First-principles data

Formula, System, Functional, Remark, Result
Al(CH3)3Cl(a) → Al(CH3)2Cl(a) + CH3(a) on the rhodium (111) surface, -, optB88-vdW//rev-vdW-DF2, this method puts whole depositions too far uphill; a pose with a barely broken bond is lower, "energy change of the surface reaction, each species adsorbed on its own -1.04 eV"
SiHOC(CH3)(CHC(CH3)(O))* → acac* + SiH* on Co(0001), acac: acetylacetonate, RPBE//rev-vdW-DF2, not checked against measurements, "energy change of the surface reaction, each species adsorbed on its own 0.17 eV"
reaction IrCp(CO)2* + O* → Ir(CO)2* + cyclo[CH(O)CHCHCHCH]* on Ir(111), -, rev-vdW-DF2, this method puts whole depositions too far uphill, "energy change of the surface reaction, each species adsorbed on its own 0.22 eV"
CH3C(CH2)CHC(CH2)CH2* → CH3C(CH)CHC(CH2)CH2* + H* on Ru(10-15), -, r2SCAN+rVV10//rev-vdW-DF2, not checked against measurements, "energy change of the surface reaction, each species adsorbed on its own 0.15 eV"
reaction Ti(N(CH3)2)3(NH3)(Cp)* → Ti(N(CH3)2)2(NH3)(Cp)* + N(CH3)2* on N/Ti-terminated TiN(100), -, RPBE//rev-vdW-DF2, this method puts whole depositions too far uphill, "energy change of the surface reaction, each species adsorbed on its own -0.90 eV"
splitting of adsorbed SiCl3I into adsorbed SiCl3 and one iodine adatom on the silicon-terminated (210) face of HfSi (axis lengths b < c < a), -, RPBE//rev-vdW-DF2, not checked against measurements; an adsorbate has partly split, "energy change of the surface reaction, each species adsorbed on its own -1.01 eV"
"methylated amorphous SiO2 as a model for SiOCH, with 2.8 Si–CH3 nm⁻² and 1.4 OH nm⁻²", "reaction O-H* + SiMe2(nBu)(NMe2) → O-SiMe2(nBu)* + HNMe2 (SiMe2(nBu)(NMe2) = butyl(dimethylamino)dimethylsilane), surface cell area 1.45 nm²", r2SCAN+rVV10, not checked against measurements; one patch of a glass that a learned potential made; the slab may have a lower form, reaction energy from the separated reactants to the adsorbed products -1.55 eV; ΔE_rxn (separated reactants → separated products) -1.28 eV; energy cost of desorbing the volatile by-product 0.27 eV
the reaction Al(N(CH3)2)2(iPr-amd)* → Al(N(CH3)2)(iPr-amd)* + N(CH3)2* on Al-terminated θ-CuAl2(001), "iPr-amd: N,N'-diisopropylacetamidinate", r2SCAN+rVV10//rev-vdW-DF2, this method puts whole depositions too far uphill, "energy change of the surface reaction, each species adsorbed on its own -0.18 eV"